First-principles data

Q: What does revPBE give for CuOSSr (Pmmm)?
A: The Fermi velocity averaged over the Fermi surface is 4.729 10⁵ m/s.

Q: What does PET-OMat-S (machine-learned potential) give for AgC$_{2}$FeO$_{6}$ (R$\bar{3}$) (uniaxial strain ∥ [0001]: -2%) (remark: not the ground state)?
A: The cell volume per atom is 11.2 Å³ per atom.

Task: estimate the rev-vdW-DF2 result for BiS$_{3}$Sb (Immm) (remark: doubtful: it relaxed to a cell whose proportions differ from the given one's by over 8%).
Answer: cell volume per atom 24.3 Å³ per atom

Task: estimate the r2SCAN result for O$_{7}$SnV$_{3}$ (P2$_{1}$/m).
Answer: calculated k-mesh bandgap (can be wider than the actual bandgap, values under 0.1 eV given as 0) 0.00 eV

Q: What does PET-MAD-S 1.6 (machine-learned potential) give for Na$_{2}$S$_{4}$SiSr (P$\bar{4}$2c)?
A: The formation enthalpy is -1.41 eV atom⁻¹.

Task: estimate the PBEsol result for cubic CaO$_{6}$Sr$_{2}$W.
Answer: lattice parameter a 8.248 Å, ρ$_{calc}$ 5.861 g/cm³ and ⟨d$_{NN}$⟩ 2.146 Å

Task: estimate the PBE+D4 result for a sheet of BiSbTe$_{3}$ (in-plane uniaxial ε = -0.75%, ⊥ shortest lattice translation).
Answer: calculated E$_{g}$ (direct) 1.014 eV

Task: estimate the MS2 result for BaO$_{6}$PbTi$_{2}$ (Pmm2) (with the lattice vectors of BaPbZr$_{2}$O$_{6}$).
Answer: calculated E$_{g}$ (direct) 2.171 eV